Calculated properties

We ran BEEF-vdW on TaZnAl2 (space group P4/mmm) and found that its ΔE_f is -0.1 eV per atom.

When VMn2Si (space group P4/mmm) is calculated with SevenNet-0 (machine-learned potential), the atomic volume is 11 A^3/atom.

We ran SG4 on Zr4C2NO (space group R-3m) and found that its calculated band gap is 0.0 eV.

We ran LDA on ordered HgGeTe0.5Se0.5 (space group P2_1/m) and found that its calculated band gap is 0.0 eV.

We ran PBEsol on Mn3Ag2 (space group I4/mmm) (remark: doubtful) and found that its atomic volume is 14 A^3/atom.

When Ag2Cr3NbS8 (space group R-3m) (UUD spin structure) is calculated with PBEsol, the magnetization M is 0.2 μ_B/atom.

We ran r2SCAN on Zr10MoW (space group P-1) and found that its N(E) within ~0.4 eV of E_F is 1.245 states/eV per atom.

We ran LDA on Zr2AlO (space group P6_3/mmc) (at the lattice parameters of Ti2AlO) and found that its calculated band gap is 0.0 eV.

We ran WC on TiVGe (space group I4/mmm) and found that its N(E) within ~0.2 eV of E_F is 0.585 states/eV per atom.

When In2Sn7 (space group P-31m) ((0001) biaxial strain, ε = +0.5%) is calculated with r2SCAN, the atomic volume is 27 A^3/atom.

When C26H10N4O4 (space group P-1) is calculated with r²SCAN+D3(BJ) (remark: doubtful), the hole effective mass (harmonic mean over directions) is 0.859 m₀.

We ran optPBE-vdW on InGa3Tl4Se8 (space group P3m1) (+1% biaxial strain in the (0001) plane) and found that its calculated band gap is 0.0 eV.